Calculated properties

Crystal; Space group; Method; Result
Ca2YScS4; P2/m; DFT-r2SCAN; "free-carrier plasma energy without interband screening 4.30 eV; minimum unscreened ħω_p over polarizations 3.51 eV; lowest bulk plasmon energy 2.17 eV; width of the transparency window above the plasmon 1.54 eV; Q_LSP (−ε′/ε″) at 633 nm 0.45; fraction of incident sunlight absorbed by an opaque specimen 53 %"
LaMgPd2Ge2; P-3m1; DFT-r2SCAN; "free-carrier plasma energy without interband screening 5.08 eV; minimum unscreened ħω_p over polarizations 4.17 eV; lowest bulk plasmon energy 14.37 eV; Q_LSP (−ε′/ε″) at 633 nm 0.17; fraction of incident sunlight absorbed by an opaque specimen 44 %; T_vis of a 10 nm film 45 %"
La2NiCuBi4; P-4m2; r²SCAN+rVV10; "free-carrier plasma energy without interband screening 4.26 eV; minimum unscreened ħω_p over polarizations 1.92 eV; lowest bulk plasmon energy 13.55 eV; fraction of incident sunlight absorbed by an opaque specimen 44 %; T_vis of a 10 nm film 29 %; energy width ΔE of the hyperbolic window 0.00 eV"
Mg5InSn4; P4/mmm; DFT-r2SCAN; "free-carrier plasma energy without interband screening 9.86 eV; minimum unscreened ħω_p over polarizations 9.25 eV; lowest bulk plasmon energy 12.66 eV; Q_LSP (−ε′/ε″) at 633 nm 5.6; fraction of incident sunlight absorbed by an opaque specimen 13 %; T_vis of a 10 nm film 35 %"
Y2NbRh5Ga2; P4/mbm; DFT-r2SCAN; "free-carrier plasma energy without interband screening 3.67 eV; minimum unscreened ħω_p over polarizations 1.90 eV; lowest bulk plasmon energy 12.84 eV; fraction of incident sunlight absorbed by an opaque specimen 43 %; T_vis of a 10 nm film 26 %; energy width ΔE of the hyperbolic window 0.00 eV"
BaAgAl6; P4/mmm; DFT-r2SCAN; "free-carrier plasma energy without interband screening 4.48 eV; minimum unscreened ħω_p over polarizations 3.10 eV; lowest bulk plasmon energy 12.36 eV; fraction of incident sunlight absorbed by an opaque specimen 40 %; T_vis of a 10 nm film 16 %; energy width ΔE of the hyperbolic window 0.00 eV"
Ba3Ag9Ga2; Immm; DFT-r2SCAN; "free-carrier plasma energy without interband screening 3.48 eV; minimum unscreened ħω_p over polarizations 3.17 eV; lowest bulk plasmon energy 7.77 eV; Q_LSP (−ε′/ε″) at 633 nm 0.76; fraction of incident sunlight absorbed by an opaque specimen 33 %; T_vis of a 10 nm film 33 %"
Hf2Zn2Ga; C2/m; DFT-r2SCAN; "free-carrier plasma energy without interband screening 3.37 eV; minimum unscreened ħω_p over polarizations 2.95 eV; lowest bulk plasmon energy 15.41 eV; fraction of incident sunlight absorbed by an opaque specimen 45 %; T_vis of a 10 nm film 28 %; energy width ΔE of the hyperbolic window 0.00 eV"
BaIr2P2; C2/c; DFT-r2SCAN; "free-carrier plasma energy without interband screening 2.37 eV; minimum unscreened ħω_p over polarizations 1.96 eV; lowest bulk plasmon energy 15.21 eV; fraction of incident sunlight absorbed by an opaque specimen 54 %; T_vis of a 10 nm film 34 %; energy width ΔE of the hyperbolic window 0.00 eV"
Sc2RhAg; P4/mmm; DFT-r2SCAN; "free-carrier plasma energy without interband screening 5.50 eV; minimum unscreened ħω_p over polarizations 5.22 eV; lowest bulk plasmon energy 11.55 eV; Q_LSP (−ε′/ε″) at 633 nm 0.39; fraction of incident sunlight absorbed by an opaque specimen 42 %; T_vis of a 10 nm film 50 %"
CaHfZn17; R3m; DFT-r2SCAN; "free-carrier plasma energy without interband screening 3.94 eV; lowest bulk plasmon energy 12.45 eV; Q_LSP (−ε′/ε″) at 633 nm 0.10; fraction of incident sunlight absorbed by an opaque specimen 34 %; T_vis of a 10 nm film 14 %; energy width ΔE of the hyperbolic window 0.00 eV"
Ho2Ru3Ge5; Ibam; DFT-r2SCAN; "free-carrier plasma energy without interband screening 1.57 eV; minimum unscreened ħω_p over polarizations 0.85 eV; lowest bulk plasmon energy 18.59 eV; fraction of incident sunlight absorbed by an opaque specimen 52 %; T_vis of a 10 nm film 26 %; energy width ΔE of the hyperbolic window 0.00 eV"
Ta4C2AsP; P-6m2; DFT-r2SCAN; "free-carrier plasma energy without interband screening 5.44 eV; minimum unscreened ħω_p over polarizations 5.36 eV; lowest bulk plasmon energy 22.45 eV; fraction of incident sunlight absorbed by an opaque specimen 42 %; T_vis of a 10 nm film 24 %; energy width ΔE of the hyperbolic window 0.00 eV"
ZrRh4Zn2In; P4/mmm; DFT-r2SCAN; "free-carrier plasma energy without interband screening 3.69 eV; minimum unscreened ħω_p over polarizations 3.62 eV; lowest bulk plasmon energy 13.39 eV; fraction of incident sunlight absorbed by an opaque specimen 47 %; T_vis of a 10 nm film 20 %; energy width ΔE of the hyperbolic window 0.00 eV"
La4Ni3Ir; Pmm2; DFT-r2SCAN; "free-carrier plasma energy without interband screening 4.20 eV; minimum unscreened ħω_p over polarizations 3.12 eV; lowest bulk plasmon energy 10.78 eV; Q_LSP (−ε′/ε″) at 633 nm 0.02; fraction of incident sunlight absorbed by an opaque specimen 41 %; T_vis of a 10 nm film 20 %"
Sr2Ni2Au; Immm; DFT-r2SCAN; "free-carrier plasma energy without interband screening 3.43 eV; minimum unscreened ħω_p over polarizations 2.89 eV; lowest bulk plasmon energy 8.88 eV; Q_LSP (−ε′/ε″) at 633 nm 0.05; fraction of incident sunlight absorbed by an opaque specimen 46 %; T_vis of a 10 nm film 32 %"
DyCoC2; Amm2; DFT-r2SCAN; "free-carrier plasma energy without interband screening 2.25 eV; minimum unscreened ħω_p over polarizations 2.05 eV; fraction of incident sunlight absorbed by an opaque specimen 56 %; T_vis of a 10 nm film 39 %; avg. Im ε_inter for λ from 800 to 2500 nm 16"
CaMg2Ga6; Immm; DFT-r2SCAN; "free-carrier plasma energy without interband screening 4.50 eV; minimum unscreened ħω_p over polarizations 3.08 eV; lowest bulk plasmon energy 13.35 eV; fraction of incident sunlight absorbed by an opaque specimen 40 %; T_vis of a 10 nm film 12 %; energy width ΔE of the hyperbolic window 0.15 eV"
MgCu5Au7; Imm2; DFT-r2SCAN; "free-carrier plasma energy without interband screening 6.36 eV; minimum unscreened ħω_p over polarizations 6.23 eV; Q_LSP (−ε′/ε″) at 633 nm 1.4; fraction of incident sunlight absorbed by an opaque specimen 23 %; T_vis of a 10 nm film 38 %; energy width ΔE of the hyperbolic window 0.00 eV"
MgPd2Au; P4/mmm; DFT-r2SCAN; "free-carrier plasma energy without interband screening 6.10 eV; minimum unscreened ħω_p over polarizations 5.82 eV; Q_LSP (−ε′/ε″) at 633 nm 0.18; fraction of incident sunlight absorbed by an opaque specimen 38 %; T_vis of a 10 nm film 23 %; energy width ΔE of the hyperbolic window 0.00 eV"
MgZr6Rh5; Immm; DFT-r2SCAN; "free-carrier plasma energy without interband screening 3.22 eV; minimum unscreened ħω_p over polarizations 2.83 eV; lowest bulk plasmon energy 12.70 eV; Q_LSP (−ε′/ε″) at 633 nm 0.20; fraction of incident sunlight absorbed by an opaque specimen 40 %; T_vis of a 10 nm film 32 %"
La2GaSi; Amm2; DFT-r2SCAN; "free-carrier plasma energy without interband screening 2.67 eV; minimum unscreened ħω_p over polarizations 1.79 eV; lowest bulk plasmon energy 12.57 eV; fraction of incident sunlight absorbed by an opaque specimen 51 %; T_vis of a 10 nm film 25 %; energy width ΔE of the hyperbolic window 0.00 eV"
Ba2PdAu3Zn4; P-4m2; DFT-r2SCAN; "free-carrier plasma energy without interband screening 4.38 eV; minimum unscreened ħω_p over polarizations 3.30 eV; lowest bulk plasmon energy 19.52 eV; Q_LSP (−ε′/ε″) at 633 nm 0.71; fraction of incident sunlight absorbed by an opaque specimen 33 %; T_vis of a 10 nm film 29 %"
VW4Al; C2/m; DFT-r2SCAN; "free-carrier plasma energy without interband screening 3.88 eV; minimum unscreened ħω_p over polarizations 3.41 eV; lowest bulk plasmon energy 23.01 eV; fraction of incident sunlight absorbed by an opaque specimen 43 %; T_vis of a 10 nm film 16 %; energy width ΔE of the hyperbolic window 0.00 eV"